Simulation summary

| Formula | Case | Method | Remark | Binding energy (positive if bound) relative to 2 separate atoms of interstitial F 4.6 Å into the orthorhombic HfO2 (Fermi level at the VBM of orthorhombic HfO2) [eV] | Binding energy (positive if bound) relative to 2 separate atoms of interstitial F 4.6 Å into the orthorhombic HfO2 (Fermi level at mid-gap of orthorhombic HfO2) [eV] |
|---|---|---|---|---|---|
| an O vacancy with added 2 F near the interface of orthorhombic HfO2(100) on amorphous SiO2 | 0.7 Å into the orthorhombic HfO2 from interface 1 | DFT-r2SCAN | one site in one model; a lower state of another sort isn't counted; includes a wider rearrangement of the stack; not checked against measurements | 5.68 | 3.88 |